First-principles data

r2SCAN+rVV10 with HSE06 band edges gives P6₃/mmc terbium(0001) on a Pnma zirconium(IV) nitride (100) substrate (remark: this method failed a lab check: a barrier's change between two metals on one substrate; 4f levels left out) a barrier height Φ_Bn of 0.09 eV and a barrier height Φ_Bp of 1.87 eV. r2SCAN+rVV10 with HSE06 band edges gives I4̄2d copper aluminum ditelluride (110) with an I4/mmm tin(IV) fluoride (001) overlayer an E_v(film) - E_v(substrate) of -4.76 eV and an E_c(film) - E_c(substrate) of -1.33 eV. r²SCAN gives AlGaSb₂(001) covered by rhodium ditelluride an interfacial energy γ of 0.42 J m⁻². r2SCAN+rVV10 predicts that a P6₃/mmc niobium diselenide (0001)/Pm3̄m TaIr₃(111) junction has a W_sep of 1.97 J m⁻², a shortest interatomic distance across the interface of 2.51 angstrom and a contact potential difference Φ(film) − Φ(substrate) of 0.46 eV. r2SCAN+rVV10 gives a Fm3̄m terbium monotelluride (100)/Pnma chrome carbide (001) junction a W_sep of 2.11 J m⁻², a shortest interatomic distance across the interface of 2.58 angstrom and a contact potential difference Φ(film) − Φ(substrate) of -1.48 eV. r2SCAN+rVV10 with HSE06 band edges predicts that C2/c tantalum pentoxide (100) with a Pmc2₁ AlInN₂(010) [wurtzite (10-10)] overlayer has an E_v(film) - E_v(substrate) of 1.54 eV and an E_c(film) - E_c(substrate) of -0.63 eV. r2SCAN+rVV10 with HSE06 band edges gives R3̄m SnSb₂Te₄(0001) with a Pnma dicalcium silicide (100) overlayer an E_v(film) - E_v(substrate) of 0.41 eV and an E_c(film) - E_c(substrate) of 0.87 eV. r2SCAN+rVV10 with HSE06 band edges predicts that Fm-3m SrS(100) on Pbca PdSe2(001) has an E_v(film) - E_v(substrate) of -0.30 eV. r2SCAN+rVV10 gives silver(111)/tantalum nitride (110) (rock salt structure) an interlayer distance at the interface of 2.37 angstrom. r2SCAN+rVV10 gives an I4̄2d cadmium tin phosphide (101)/I4̄2d cadmium tin arsenide (101) junction, lattice match 3 a W_sep of 1.46 J m⁻², a shortest interatomic distance across the interface of 2.54 angstrom and a dipole at the interface of 0.11 eV. r²SCAN gives a crystalline Al₃Mo electrode on amorphous alumina, interfacial oxygen 7 nm⁻² (remark: a learned potential made the glass) a work function Φ of the detached electrode of 4.279 eV and an unrelaxed W_ad of 2.045 J m⁻². HSE06 with spin–orbit coupling gives a SiSn (Sn fraction 0.03125)/SiGe (Ge fraction 0.25) heterostructure grown on Si₀.₇₅Ge₀.₂₅(110) an E_c(second layer) - E_c(first layer) of 0.097 eV, an E_v(first layer) - E_v(second layer) of -0.092 eV, a calculated band gap E_g of the first layer of 1.030 eV and a calculated band gap E_g of the second layer of 1.035 eV. r2SCAN with HSE06 band edges gives a crystalline HfMoC₂ electrode on amorphous alumina, interfacial oxygen 2 nm⁻² (remark: a learned potential made the glass; doubtful) a barrier height Φ_Bp of 4.514 eV. r²SCAN predicts that a Sr₃Co electrode on amorphous zirconia (remark: a learned potential made the glass) has a work function Φ of the detached electrode of 2.677 eV. r²SCAN predicts that a crystalline NbZrC₂ electrode on amorphous alumina, interfacial oxygen 4.5 nm⁻² (remark: a learned potential made the glass; this method failed its lab check) has an EWF of 3.768 eV. HSE06 with spin–orbit coupling predicts that a gallium nitride/In₀.₀₆₂₅Al₀.₂₅Ga₀.₆₈₇₅N heterostructure grown on GaN(0001) (remark: this method failed a lab check: barrier for holes) has an E_v(first layer) - E_v(second layer) of 0.141 eV. r2SCAN+rVV10 with HSE06 band edges gives Pn-3m SiC2N4(111) on R-3m Sr3V2O8(0001) an E_v(film) - E_v(substrate) of 1.67 eV and an E_c(film) - E_c(substrate) of 2.00 eV. r²SCAN predicts that Zr2Pd on H-terminated diamond(111) has an interfacial energy γ of 0.56 J m⁻². r2SCAN+rVV10 with HSE06 band edges predicts that I4/mmm MoSi2(001) on P213 ZrOS(110) (remark: this method failed a lab check: a barrier's change between two metals on one substrate) has a barrier height Φ_Bn of 0.79 eV and a barrier height Φ_Bp of 2.69 eV. r2SCAN+rVV10 gives Immm Li2PdO2(001) on Pnma InSbS3(001) a W_sep of 0.43 J m⁻², a shortest interatomic distance across the interface of 2.44 angstrom and an interfacial dipole energy of -1.07 eV. r²SCAN predicts that MoSi₂(110)/Si(001) junction with Sc replacing Mo at the interface (impurity sheet density 0.56×10¹⁴ cm⁻²) (remark: another sort of site lies lower; a nearly equal site gives another shift; an idealized interface; this method failed its lab check) has an E_seg (relative to bulk MoSi₂) of -1.07 eV and a change in electron barrier height upon doping of -0.05 eV. r2SCAN+rVV10 gives scandium trialuminide (111)/zirconium disilicide (111) (C49 structure) a W_sep of 2.06 J m⁻², a work of adhesion W_ad (at most 2γ_metal) of 2.06 J m⁻², an equilibrium contact angle of 68 degrees and an interlayer distance at the interface of 1.89 angstrom. HSE06 predicts that Ga in place of Ge or Si at the interface of Si0.75Ge0.25 on Si(110) (1.19×10¹⁴ per cm²) (remark: the alloy is an ordered stand-in) has an E_seg (from bulk Si) of -0.15 eV, an E_seg (relative to bulk Si₀.₇₅Ge₀.₂₅) of 0.01 eV and an impurity energy in bulk Si₀.₇₅Ge₀.₂₅ relative to bulk silicon of -0.16 eV. r²SCAN predicts that zinc telluride (001) covered by Ti₂AlN has an interfacial energy γ of -0.37 J m⁻².